Calculated properties

formula & space group & system & functional & remark & result \\
\hline
ZrO$_{2}$ in the polar orthorhombic Pca2_1 structure doped with Ge at 6.25% of cation sites and containing uncompensated O vacancies at 1.56% of O sites & - & zero stress, single Zr$_{30}$Ge$_{2}$O$_{63}$ SQS, homogeneous polarization switching via the tetragonal phase & LDA & not checked against measurements & energy difference between the reversed and initial states at fixed dopant positions 22.1 meV per formula unit; ferroelectric polarization P$_{s}$ along c, half of the total reversal 2P_s 45.7 μC cm⁻² \\
Cu(111) (clean surface) & - & reaction [C6H6N]* + SiH2I2 → I* + [C6H6N]SiH2I at a full inhibitor layer of aniline (bound by aniline → C6H6N* + ½ H2; 5.4 per nm²), 1.48 nm² supercell, gas pressure 10 Pa & transition-state theory on rev-vdW-DF2//r2SCAN+rVV10 & not checked against measurements; a lower path may exist; from a constrained structure, not a true saddle; the final products' energy is unknown; with estimated vibrations & log10(net TOF / s⁻¹) at 250 °C, without competing reactions -42.8; log10(net TOF / s⁻¹) at 400 °C, without competing reactions -33.0; log10(net TOF / s⁻¹) at 550 °C, without competing reactions -26.8 \\
gas-phase dissociation InMePh → InMe + Ph & - & - & PBE0-D3(BJ)//ωB97X-D3(BJ) & not checked against measurements & bond dissociation energy at 0 K 1.53 eV \\
Si in place of one Al atom 4.4 Å below the Al/Ir-terminated IrAl(110) surface & - & - & r2SCAN+rVV10 on rescaled rev-vdW-DF2 geometries & the same calculation in rev-vdW-DF2 missed its lab check on pure metals & E$_{sub}$ (Si replacing Al, solid Si and Al as references) 1.08 eV \\
β-Si$_{3}$N$_{4}$(0001) surface terminated with 6.0 OH nm⁻² and 6.0 NH nm⁻² & - & tricarbonyl(trimethylenemethane)ruthenium adsorbed on a full inhibitor layer of bis(dimethylamino)dimethylsilane (bound by SiMe2(NMe2)2 + H* → SiC4H12N* + C2H7N; 2.0 per nm²), lateral cell area: 1.50 nm² & r2SCAN+rVV10 & not checked against measurements; the slab has a lower form & energy change on adsorption of the intact molecule (negative if bound) -0.37 eV \\
hydroxylated α-Al$_{2}$O$_{3}$(0001) slab carrying 15.3 bridging OH groups per square nanometer of surface & - & surface O atom (bonded to H and 2 Al, and to Al of the adsorbate; donating an H bond to O; 0.2 Å above the adsorbate-free surface's top heavy atom) beside the adsorbed product of the step O-SiMe3* + Al2Me6 → O-Al2Me5* + SiMe4 (earlier: SiMe3(NMe2) binds at O-H and loses NMe2 as HNMe2), surface coverage 0.73 nm⁻² & PBEsol ΔSCF on r2SCAN+rVV10 geometries & its lab check passed, but had no case like this; the product may have lower forms & binding energy E$_{b}$ of the oxygen 1s level with respect to the vacuum level of the surface without adsorbates (calibrated to one measured line) 536.14 eV; O 1s CLS relative to the substrate component 1.80 eV \\
gaseous W(CO)(PH3) & - & name: carbonyl(phosphine)tungsten & ωB97M-V//ωB97X-D3(BJ) & - & ΔE$_{el}$(triplet → quintet) 0.23 eV \\
hydrogenated amorphous silicon carbonitride (SiCN:H) with 39% H (modelled as Si36N22C28H54) & - & reaction Si-C + H2O → Si-OH + H-C of one molecule with one Si-C bond, at one 1.89 Å bond picked for a low product, with the attacked Si bonded to 1 H, 1 N and 2 C, and the leaving C to 1 H and 3 Si at angles of 90°, 110° and 146° to the bond, with the molecule beside it, before it reacts & r2SCAN+rVV10 & the glass is a bond-switching model & distance of the departing carbon atom from the attacked silicon atom 1.89 Å; distance between the attacked Si and the O of the molecule 5.53 Å; interatomic distance between the reacting molecule's O and the migrating H 0.97 Å; C(leaving)–H(transferred) distance 5.48 Å \\
OH-terminated disordered RuO$_{2}$ layer on Ru(0001) at 3.8 OH/nm², modelling native ruthenium oxide & - & reaction O-H* + Ru(tmm)(CO)3 → O-Ru(CO)3(tmm·H)* (Ru(tmm)(CO)3 = tricarbonyl(trimethylenemethane)ruthenium) at a full inhibitor layer of bis(dimethylamino)dimethylsilane (bound by SiMe2(NMe2)2 + H* → SiC4H12N* + C2H7N; 1.9 per nm²), 1.57 nm² supercell, gas pressure 10 Pa & transition-state theory on rev-vdW-DF2//r2SCAN+rVV10 & not checked against measurements; from a constrained structure, not a true saddle; its electronic state is in doubt; one patch of a glass that a learned potential made; other bonds change too; the true top may be higher; with estimated vibrations & log10 of the reverse rate constant in s⁻¹ at 250 °C 9.7 \\
4H-carborundum & - & complex of P incorporated on the C sublattice and interstitial H, 4H polytype, charge 0, Cs symmetry, local vibrational mode: the 3rd highest of 3 & r²SCAN & - & mode kinetic energy fraction on the defect H 0.94; polar angle θ of the displacement relative to c (defect H) 19 degrees \\
polar orthorhombic (Pca21) HfO2 with Ce on 25% of the cation sites & - & stress-free, one quasi-random Hf24Ce8O64 cell, uniform polarization reversal with oxygen crossing the cation planes, through Pbcm & HSE06 on r2SCAN+rVV10 geometries & - & calculated band gap E$_{g}$ (at the transition state) 3.50 eV \\
β-gallium sesquioxide & C2/m, No. 12 & complex of F incorporated on the O sublattice and a Ga monovacancy, charge-state-specific ground-state geometry & DD-r2SCAN & not checked against measurements & relaxation volume in charge state -1 with the Fermi level at the valence band maximum -3.4 Å3; relaxation volume in charge state -1 with the Fermi level at the conduction band minimum -10.6 Å3 \\